| formula | symmetry | case | theory | remark | result |
|---|---|---|---|---|---|
| L10 iron platinum | - | +1% equibiaxial strain in (001), other strain components zero | SevenNet-0 (machine-learned potential) | - | minimum optical phonon frequency ω_min at the Γ point (imaginary modes negative) 98.94 cm⁻¹ |
| ordered GaTe0.25Se0.75 | P3m1 | uniaxial [11-20] strain of +2.25%, laterally clamped | rVV10 | - | minimum optical phonon frequency ω_min at the Γ point (imaginary modes negative) 15.62 cm⁻¹ |
| Sr3Al3Si2TaO14 | P321 | - | SevenNet-l3i5+D3(BJ) (machine-learned potential) | - | minimum optical phonon frequency ω_min at the Γ point (imaginary modes negative) 80.47 cm⁻¹ |
| CaCdFe4O8 | R3m | - | PET-OMat-S (machine-learned potential) | - | minimum optical phonon frequency ω_min at the Γ point (imaginary modes negative) 110.9 cm⁻¹ |
| ordered Ta0.5Nb0.5C | P-6m2 | -2.4% equibiaxial strain in (0001), other strain components zero | DFT-LDA | - | minimum optical phonon frequency ω_min at the Γ point (imaginary modes negative) 143.6 cm⁻¹ |
| InB3N4 | P3m1 | - | DFT (r2SCAN) | - | minimum optical phonon frequency ω_min at the Γ point (imaginary modes negative) 119.5 cm⁻¹ |
| LiI | P63mc | - | PET-MAD-S 1.6 (machine-learned potential) | - | minimum optical phonon frequency ω_min at the Γ point (imaginary modes negative) 31.10 cm⁻¹ |
| ZnGeN2 | R3m | at 10 GPa | DFT (PBEsol) | - | minimum optical phonon frequency ω_min at the Γ point (imaginary modes negative) 112.8 cm⁻¹ |
| CuTlAl | Fmmm | - | PET-MAD-S 1.6 (machine-learned potential) | doubtful: it relaxed to a cell whose proportions differ from the given one's by over 8% | minimum optical phonon frequency ω_min at the Γ point (imaginary modes negative) 29.70 cm⁻¹ |
| Na2HCl | R-3m | - | revTPSS | doubtful | minimum optical phonon frequency ω_min at the Γ point (imaginary modes negative) -433.6 cm⁻¹ |
| NiCoB2 | Pmn21 | - | SevenNet-l3i5 (machine-learned potential) | - | minimum optical phonon frequency ω_min at the Γ point (imaginary modes negative) 138.4 cm⁻¹ |
| Ru3Co2NiAl6 | Cmmm | - | PET-OMat-S (machine-learned potential) | - | minimum optical phonon frequency ω_min at the Γ point (imaginary modes negative) 110.2 cm⁻¹ |
| ordered In0.5Sc0.5N | P3m1 | lattice parameters set to InAlN2 values | DFT (PBEsol) | - | minimum optical phonon frequency ω_min at the Γ point (imaginary modes negative) 79.76 cm⁻¹; ⟨ε_∞⟩ 6.497 |
| germanium(IV) sulfide | P4_2/nmc | - | PBE+D3(BJ) | - | minimum optical phonon frequency ω_min at the Γ point (imaginary modes negative) 42.58 cm⁻¹ |
| rock-salt strontium sulphide | - | uniaxial strain ε = +1% along [001] | DFT (r2SCAN) | - | minimum optical phonon frequency ω_min at the Γ point (imaginary modes negative) 170.1 cm⁻¹ |
| ZrNbCN | P4/mmm | uniaxial strain ε = -1% along [001] | DFT (r2SCAN) | - | minimum optical phonon frequency ω_min at the Γ point (imaginary modes negative) 197.7 cm⁻¹ |
| Pd3TeSe5 | P31m | - | PET-MAD-S 1.6 (machine-learned potential) | - | minimum optical phonon frequency ω_min at the Γ point (imaginary modes negative) 72.63 cm⁻¹ |
| HfTaCSi | P4/mmm | - | MACE-MPA-0 (machine-learned potential) | - | minimum optical phonon frequency ω_min at the Γ point (imaginary modes negative) -110.0 cm⁻¹ |
| Ru2GeSi | P4/mmm | - | PET-OMat-S (machine-learned potential) | - | minimum optical phonon frequency ω_min at the Γ point (imaginary modes negative) 95.14 cm⁻¹ |
| galena (lead(II) sulfide) | Fm-3m | [001], [110] shear strain component = +3.6% | optB86b-vdW | - | minimum optical phonon frequency ω_min at the Γ point (imaginary modes negative) 72.08 cm⁻¹ |
| Sn2GeSiO6 | R3 | - | MACE-MPA-0 (machine-learned potential) | - | minimum optical phonon frequency ω_min at the Γ point (imaginary modes negative) 101.5 cm⁻¹ |
| copper antimony disulfide | R-3m | - | DFT (PBEsol) | - | minimum optical phonon frequency ω_min at the Γ point (imaginary modes negative) 21.84 cm⁻¹ |
| wurtzite Si0.5Ge0.5 | - | -2.4% equibiaxial strain in (11-20) | DFT (PBEsol) | - | minimum optical phonon frequency ω_min at the Γ point (imaginary modes negative) 54.15 cm⁻¹ |
| W2Mo | P-3m1 | +1.5% equibiaxial strain in (0001), other strain components zero | PET-MAD-S 1.6 (machine-learned potential) | - | minimum optical phonon frequency ω_min at the Γ point (imaginary modes negative) 153.1 cm⁻¹ |
| MnFePdNi9 | Amm2 | - | PET-OMat-S (machine-learned potential) | - | minimum optical phonon frequency ω_min at the Γ point (imaginary modes negative) 97.20 cm⁻¹ |
| VNb3P4 | Pmm2 | - | PET-OMat-S (machine-learned potential) | - | minimum optical phonon frequency ω_min at the Γ point (imaginary modes negative) 149.3 cm⁻¹ |
| ordered AlAs0.5Sb0.5 | R3m | +1% equibiaxial strain in (11-20) | PET-OMAD-S (machine-learned potential) | - | minimum optical phonon frequency ω_min at the Γ point (imaginary modes negative) 61.16 cm⁻¹ |
| WSSe | - | atomically thin sheet, biaxially strained in plane by -1% | DFT (PBE) | - | minimum optical phonon frequency ω_min at the Γ point (imaginary modes negative) 198.2 cm⁻¹ |
| BiGaN2 | P3m1 | - | DFT (PBE) | - | minimum optical phonon frequency ω_min at the Γ point (imaginary modes negative) 62.82 cm⁻¹ |
| NaNbS3 | R3c | - | MACE-MPA-0+D3(BJ) (machine-learned potential) | - | minimum optical phonon frequency ω_min at the Γ point (imaginary modes negative) 55.58 cm⁻¹ |
| YGa2N3 | Cm | - | PET-MAD-S 1.6 (machine-learned potential) | - | minimum optical phonon frequency ω_min at the Γ point (imaginary modes negative) 89.57 cm⁻¹ |
| Al4AsP3 | P-43m | - | DFT (PBEsol) | - | minimum optical phonon frequency ω_min at the Γ point (imaginary modes negative) 113.3 cm⁻¹ |